With HSE, we obtain for Mg6SbPN2 in P4/mmm a computed energy band gap of 1.89 eV.
With HSE, we obtain for LiPHF5 in P-1 a computed energy band gap of 9.94 eV.
Calculations on Na3AgS2 in Ibam with rev-vdW-DF2 yield a computed energy band gap of 2.19 eV.
With r²SCAN+rVV10, we obtain for ThPdIn in P-62m a computed energy band gap of 0.00 eV.